DFT results

hexagonal TiAs (titanium arsenide) (#194) was studied in r2SCAN meta-GGA, where its volume per atom equals 17.3 Å3/atom. tetragonal Mn-Ni-Al compound Mn2Ni4Al3 (#139) was studied in r2SCAN meta-GGA, where its shear modulus equals 66 GPa and its modulus of elasticity in tension equals 171 GPa. Within r2SCAN meta-GGA, tetragonal Ba-Mg-Sn compound BaMg2Sn (#139) is found to have a volume per atom of 35.1 Å3/atom. Within r2SCAN meta-GGA, triclinic SrTiTeO5 (#2) is found to have a volume per atom of 14.0 Å3/atom. Within r2SCAN meta-GGA, a (110)-oriented orthorhombic strontium thorium hydride Sr2Th4H13 surface (#25) is found to have a surface energy σ of 0.88 J m-2. Within r2SCAN+U, monoclinic molybdenum rhenium oxide Mo2ReO8 (#12) is found to have a crystallographic density D_x of 5.02 g/cm^3 and a ΔE vs. competing phases of 105 meV/atom. Within r2SCAN meta-GGA, a (0001)-oriented T2-MgAl2C2 surface is found to have a surface energy σ of 1.36 J m-2. trigonal K9Ti9SbTe17 (#156) (double counting: fixed, kelvin: 600) was studied in PBEsol+DMFT at 600 K with a fixed double counting, paramagnetic, where its DMFT bandgap E_g in the PM phase equals 0.0 eV, its m*/m_band (DMFT) equals 1.80, its DMFT-calculated electronic heat capacity coefficient per f.u. equals 194.5 mJ/(mol K²), its DMFT long-time local moment along one axis in the paramagnetic state, maximum over sites equals 0.80 μB and its largest equal-time local moment ⟨m_z²⟩^(1/2) from dynamical mean-field theory (DMFT) equals 1.68 μB.